{"formula": "tetragonal Ga2LaPdPt", "sg": "P4/nmm, tetragonal", "xc": "r2SCAN", "ρ × λ (worst axis) [×10⁻¹⁶ Ω m²]": 37.9}
{"formula": "monoclinic IrS4U", "sg": "P2/m, monoclinic", "xc": "r²SCAN+rVV10", "magnetic moment [μ_B/atom]": 0.00}
{"formula": "tetragonal Na2S4SbTl", "sg": "P-421c, tetragonal", "xc": "r²SCAN+rVV10", "mh (∥ ab) [m_e]": 1.3, "hole eff. mass (c direction) [m_e]": 1.4}
{"formula": "monoclinic H2HoO4Tm", "sg": "Pm, monoclinic", "xc": "r²SCAN shifted to the HSE06 gap", "remark": "4f levels left out", "photon energy hν at the 1 per micron onset of direct absorption [eV]": 6.25, "calculated absorption onset energy minus bandgap [eV]": 0.52, "photon energy hν at the 10 per micron onset of direct absorption [eV]": 6.70, "direct optical absorption coefficient α at λ = 589 nm [per μm]": 0.00, "maximum theoretical PV efficiency for a 0.5-micrometer-thick absorber (direct absorption only) [%]": 0.0}
{"formula": "rhombohedral O6Ra2ReSr", "sg": "R-3, rhombohedral", "xc": "r2SCAN", "formation energy [eV/atom]": -2.65}
{"formula": "Dy4Bi2S9", "sg": "Pnma", "xc": "r2SCAN", "volume per atom [A^3/atom]": 22.4}
{"formula": "monoclinic LiNa3Np2Te6", "sg": "C2/m, monoclinic", "xc": "r²SCAN+rVV10", "magnetic moment [μ_B/atom]": 0.50}
{"formula": "monoclinic CmSCl", "sg": "P21/c, monoclinic", "xc": "r²SCAN+rVV10", "elastic modulus c11 [GPa]": 67.5, "elastic modulus c12 [GPa]": 40.1, "elastic modulus c13 [GPa]": 23.9, "elastic modulus c22 [GPa]": 112, "elastic modulus c23 [GPa]": 39.4, "elastic modulus c33 [GPa]": 79.5}
{"formula": "orthorhombic Ba2InSbTe5", "sg": "Cmc21, orthorhombic", "xc": "HSE06", "calculated minimum direct energy gap [eV]": 1.51, "calculated band gap in the presence of spin-orbit coupling [eV]": 1.09, "calculated minimum direct band gap with spin-orbit coupling [eV]": 1.33}
{"formula": "monoclinic PaRb5Se5", "sg": "C2/m, monoclinic", "xc": "r²SCAN+rVV10", "avg. Bader vol. (Rb) [Å3]": 29.5, "avg. Bader vol. (Pa) [Å3]": 21.5, "avg. Bader vol. (Se) [Å3]": 43.3}
{"formula": "orthorhombic GePd8Ti2", "sg": "Immm, orthorhombic", "xc": "r2SCAN", "Ge 4p orbital occupancy per atom": 2.8, "barycentre of the filled part of the Ge 4p band referenced to the Fermi energy [eV]": -4.17}
{"formula": "KPbBiSe3", "sg": "P21/m", "xc": "HSE06", "calculated band gap [eV]": 1.46, "observed": "KPbBiSe3 (cubic, Fm-3m): band gap = 0.58 eV"}